Calculated properties

When LiMnMoO4F (C2/c) is calculated with DFT-r2SCAN, the net spin moment is 0.00 μ_B/atom.
When In5Ru2Mg3 (Cmcm, #63) is calculated with DFT-r2SCAN, the net spin moment is 0.00 μ_B/atom.
When chalcopyrite AlLiTe2 is calculated with DFT-HSE06, the net spin moment is 0.00 μ_B/atom.
When γ-MnO2H is calculated with r2SCAN+U, the net spin moment is 0.00 μ_B/atom.
We ran r2SCAN+rVV10 on Zr5Se8 (Cm, #8) and found that its net spin moment is 0.00 μ_B/atom.
We ran r2SCAN+rVV10 on SrHfS4 (P42/mmc) and found that its net spin moment is 0.00 μ_B/atom.
When Nb3CoC3 (P4/mmm) is calculated with DFT-r2SCAN, the net spin moment is 0.16 μ_B/atom.
We ran r2SCAN+rVV10 on Bi2AgTe4 (Pm, #6) and found that its net spin moment is 0.00 μ_B/atom.